First-principles data

180° domain wall parallel to (11-20) in Al<sub>0.750</sub>Gd<sub>0.250</sub>N (wurtzite, P6_3mc), armchair inversion domain boundary, single random configuration of 240 sites; r2SCAN+rVV10; single-domain lattice constant a 3.286 Å; single-domain lattice parameter c 5.185 Å
aqueous [Al(C4H5NO4)(H2O)3]⁺, octahedral, singlet, ligand bound by 1 amine N and 2 carboxyl O; ligand, in any protonation state: iminodiacetate; B3LYP-D4/C-PCM with no outer waters; harmonic wavenumber of the highest-frequency mode 3806 cm⁻¹
amorphous indium gallium zinc oxide with an atomic ratio of In:Ga:Zn = 5:1:3, O atom (neighbours Ga at 1.89 Å (which has 4 O), Zn at 2.02 Å (4 O), In at 2.24 Å (6 O), In at 2.35 Å (5 O); 3.54 Å from the defect) at an O vacancy holding one H (charge +1; as H on metal; the missing O was bonded to 3 In and 1 Zn; nearest metals Zn at 1.6 Å, In at 2.1 Å, In at 2.6 Å, Zn at 3.0 Å and In at 3.0 Å); r2SCAN ΔSCF (remark: not checked against measurements; a learned potential made the glass; without the cell's charged background, about 0.2 eV higher per unit of positive charge); O 1s core-level binding energy shift relative to the O average in the defect-free film 0.09 eV
amorphous InGaZnO<sub>4</sub>, O atom (bonded to 2 In and 1 Ga; 2.81 Å from the defect) at an O vacancy (charge 0; the missing O was bonded to 1 In, 2 Ga and 1 Zn; nearest metals Ga at 1.5 Å, Ga at 1.7 Å, Zn at 2.2 Å, In at 2.4 Å and Ga at 3.5 Å); LAK on r2SCAN geometries (remark: such values missed their lab check; a learned potential made the glass); oxygen-17 quadrupolar coupling C_Q 4.22 MHz
gas-phase dissociative ionization e⁻ + SnF4(PMe3) → SnF4 + PMe3⁺ + 2 e⁻; ωB97M-V//ωB97X-D3(BJ) (remark: not checked against measurements); E<sub>th</sub> (thermochemical, 0 K) 9.18 eV
WF<sub>6</sub> adsorbed on single-layer WS<sub>2</sub> without a substrate, not dissociated, surface concentration 0.72E14 cm-2; RPBE-D3//r2SCAN+rVV10 (remark: not checked against measurements); adsorption energy E<sub>ads</sub> (negative = exothermic) -0.32 eV
reactant complex of the gas-phase reaction Ru(C2H5)Cp(CO) + SiH3NHSiH3 → RuH(N(SiH3)2)(C2H5)Cp(CO), singlet; second reactant: a molecular model of an imide bridge; surface modeled: silicon nitride; r2SCAN-D4//ωB97X-D3(BJ) (remark: not checked against measurements); H<sub>rel</sub> (298 K, separated reactants as zero) -32.7 kJ/mol
an adlayer of CH on Co/Si-terminated CoSi2(110), 1.21 nm² cell; optB88-vdW//rev-vdW-DF2 (remark: not checked against measurements); mean energy of formation per adsorbate from CH<sub>4</sub>(g) and H<sub>2</sub>(g) at 0.8 per nm² 1.07 eV; mean energy of formation per adsorbate from CH<sub>4</sub>(g) and H<sub>2</sub>(g) at 2.5 per nm² 1.25 eV; mean energy of formation per adsorbate from CH<sub>4</sub>(g) and H<sub>2</sub>(g) at 4.9 per nm² 1.29 eV